Calculated properties

formula, space group, case, functional, remark, average outward displacement of the defect's nearest neighbors [Å], displacement d_max of the most displaced host atom [Å]
Ba3ScZr2O9, "P-3m1, #164", "neutral vacancy on the O sublattice (next to 1 Sc and 1 Zr), 30-atom cell", DFT-PBEsol, -, 0.190, 0.343
BaLa4FeCu4O13, P4/m, "neutral La vacancy, 46-atom cell", DFT-r2SCAN, -, 0.166, 0.299
Mg2PbSnSe4, "Pmm2, #25", "neutral vacancy on the Se sublattice (site 1 of 4), 32-atom cell", DFT-HSE06, -, 0.009, 0.436
HfTiP, "P31m, #157", "neutral vacancy on the Ti sublattice, 27-atom cell", DFT-r2SCAN, -, -0.034, 0.188
Hf2SnGeO8, "Cmm2, #35", "neutral antisite Sn on the Ge sublattice, 48-atom cell", DFT-HSE06, -, 0.121, 0.133
NaCuZr2F11, "P-1, #2", "neutral antisite Na on the Zr sublattice, 30-atom cell", DFT-r2SCAN, -, 0.203, 0.816
Ca2Au4AgGa3, P-4m2, "neutral Ca vacancy, 30-atom cell", DFT-r2SCAN, -, -0.003, 0.100
NbMo11Al4, "I-42m, #121", "neutral antisite Nb on the Mo sublattice (site 1 of 3), 32-atom cell", DFT-r2SCAN, -, 0.012, 0.018
MgRh2Si, Cmcm, "neutral Rh vacancy, 24-atom cell", DFT-r2SCAN, -, -0.023, 0.073
Sc3CoAl5, Amm2, "neutral Sc-on-Al antisite (6-fold site), 36-atom cell", DFT-r2SCAN, -, 0.081, 0.154
Sr2Ag3InGa4, "P-4m2, #115", "neutral vacancy on the Ag sublattice (5-fold site), 30-atom cell", DFT-r2SCAN, -, -0.229, 0.327
HfZrCS, "R3m, #160", "neutral vacancy on the C sublattice, 28-atom cell", DFT-r2SCAN, -, 0.038, 0.068
GdCo2Si2, I4/mmm, "neutral Co vacancy, 40-atom cell", DFT-PBEsol, -, -0.210, 0.223
Nb2CuCS2, "P3m1, #156", "neutral antisite Cu on the S sublattice (6-fold site), 24-atom cell", DFT-r2SCAN, -, 0.099, 0.177
Hf3Ni4Si4, "Immm, #71", "neutral vacancy on the Hf sublattice (12-fold site), 33-atom cell", DFT-r2SCAN, -, -0.039, 0.149
Ni7Al, Fm-3m, "neutral Ni vacancy (next to 12 Ni), 32-atom cell", DFT-r2SCAN, -, -0.015, 0.015
MgY3Cu8, "Cm, #8", "neutral vacancy on the Cu sublattice (site 1 of 4), 36-atom cell", DFT-r2SCAN, -, 0.065, 0.270
Sr2Au2PAs, P-6m2, "neutral P-on-As antisite, 24-atom cell", DFT-r2SCAN, -, -0.098, 0.098
BaInAuGe2, "I4mm, #107", "neutral vacancy on the Ge sublattice, 25-atom cell", DFT-r2SCAN, -, 0.075, 0.180
Ca2Pt4Zn3Ga, "P-4m2, #115", "neutral vacancy on the Zn sublattice (4-fold site), 30-atom cell", DFT-r2SCAN, -, -0.107, 0.111
CoNi2Cu5, "Pm, #6", "neutral antisite Ni on the Co sublattice, 32-atom cell", DFT-r2SCAN, -, -0.002, 0.025
Co3PdNi2, "P-6m2, #187", "neutral antisite Co on the Pd sublattice, 54-atom cell", DFT-r2SCAN, -, -0.036, 0.040
Ta2Pt9Ag, "P4/mmm, #123", "neutral vacancy on the Pt sublattice (site 3 of 4), 24-atom cell", DFT-r2SCAN, -, -0.046, 0.084
LaSc2NO2, P-3m1, "neutral N vacancy, 24-atom cell", DFT-r2SCAN, -, 0.068, 0.068
TaWSe4, "P-6m2, #187", "neutral antisite W on the Se sublattice (next to 3 W), 24-atom cell", r2SCAN+rVV10, -, -0.198, 0.217
W3MoS6Te2, P3m1, "neutral Te vacancy (next to 3 W), 36-atom cell", r2SCAN+D3(BJ), -, -0.090, 0.109
RbLaS2, "R-3m, #166", "neutral vacancy on the S sublattice, 28-atom cell", DFT-r2SCAN, -, 0.116, 0.116
Hg2Zn2S3Se, "Pm, #6", "neutral vacancy on the S sublattice (site 3 of 3), 32-atom cell", DFT-HSE06, -, -0.322, 0.767
CrGa2AlO6, R3, "neutral Al-on-Cr antisite, 40-atom cell", DFT-r2SCAN, -, -0.055, 0.065
CrAl, "Pnma, #62", "neutral antisite Al on the Cr sublattice (next to 10 Al and 4 Cr), 32-atom cell", DFT-PBEsol, doubtful, 0.030, 0.100
Ga3AlN4, I-42m, "neutral Ga vacancy (site 2 of 2), 32-atom cell", DFT-r2SCAN, -, 0.327, 0.329
SrRuP, P4/nmm, "neutral P vacancy, 24-atom cell", DFT-r2SCAN, -, 0.042, 0.073